First-principles data

defect chalcopyrite cadmium selenogallate by PBE -> shear modulus (VRH average) 18.58 GPa, Young's modulus E in the Hill approximation 46.65 GPa, second-order elastic constant C11 47.42 GPa, second-order elastic constant C12 20.13 GPa, second-order elastic constant C13 25.87 GPa
AgH₄SbO₄ (P2/m) by MACE-MPA-0+D3(BJ) (machine-learned potential) -> shear modulus (VRH average) 14.60 GPa, Young's modulus E in the Hill approximation 39.33 GPa, νH 0.347
NaFe₂S₄ (P2/m) by MACE-MPA-0 (machine-learned potential) -> shear modulus (VRH average) 19.33 GPa, Young's modulus E in the Hill approximation 50.14 GPa, νH 0.297, polycrystalline P-wave velocity 4.431 km s⁻¹, transverse sound velocity vt of the polycrystalline aggregate 2.382 km s⁻¹, Debye temperature from elastic constants 300.5 K
SrSnTi₂O₆ (Fm3̄m) by PBE -> shear modulus (VRH average) 96.63 GPa, Young's modulus E in the Hill approximation 244.4 GPa, second-order elastic constant C11 299.7 GPa, second-order elastic constant C12 109.9 GPa, second-order elastic constant C44 97.78 GPa
rock-salt LaN (Fm-3m) by r²SCAN -> shear modulus (VRH average) 71.73 GPa, Young's modulus E in the Hill approximation 183.4 GPa, second-order elastic constant C11 227.4 GPa, second-order elastic constant C12 93.46 GPa, second-order elastic constant C44 75.10 GPa, νH 0.279
zinc-blende aluminum monophosphide by LDA -> shear modulus (VRH average) 47.10 GPa, Young's modulus E in the Hill approximation 119.8 GPa, second-order elastic constant C11 130.1 GPa, second-order elastic constant C12 66.00 GPa, second-order elastic constant C44 60.96 GPa
indium mononitride (InN) (P6₃/mmc) by rev-vdW-DF2 -> shear modulus (VRH average) 37.16 GPa, Young's modulus E in the Hill approximation 103.2 GPa, total energy per atom referenced to the wurtzite (B4) structure 338.2 meV per atom, νH 0.389
CdHgSe₂ (P3m1) by Stillinger-Weber (force field) -> shear modulus (VRH average) 24.62 GPa, Young's modulus E in the Hill approximation 63.89 GPa, second-order elastic constant C11 87.38 GPa, second-order elastic constant C12 36.98 GPa, second-order elastic constant C13 33.36 GPa, second-order elastic constant C33 91.07 GPa
CuAu-ordered Ga₂PAs by GFN1-xTB (tight binding) -> shear modulus (VRH average) 32.23 GPa, Young's modulus E in the Hill approximation 82.57 GPa, second-order elastic constant C11 112.0 GPa, second-order elastic constant C12 31.28 GPa, second-order elastic constant C13 46.18 GPa, second-order elastic constant C33 94.39 GPa
MoCrN (P4/nmm) by MACE-MPA-0 (machine-learned potential) -> shear modulus (VRH average) 89.70 GPa, Young's modulus E in the Hill approximation 242.3 GPa, second-order elastic constant C11 419.5 GPa, second-order elastic constant C12 279.3 GPa, second-order elastic constant C13 170.0 GPa, second-order elastic constant C33 384.4 GPa
ScLaAl2O6 (P-3m1) by MACE-MPA-0 (machine-learned potential) -> shear modulus (VRH average) 63.41 GPa, Young's modulus E in the Hill approximation 167.2 GPa, second-order elastic constant C11 192.2 GPa, second-order elastic constant C12 114.2 GPa, second-order elastic constant C13 134.7 GPa, second-order elastic constant C33 258.8 GPa
BaCaTiO₄ (I4mm) by rigid-ion Morse (force field) -> shear modulus (VRH average) 44.39 GPa, Young's modulus E in the Hill approximation 116.9 GPa, second-order elastic constant C11 172.0 GPa, second-order elastic constant C12 77.42 GPa, second-order elastic constant C13 71.82 GPa, second-order elastic constant C33 173.9 GPa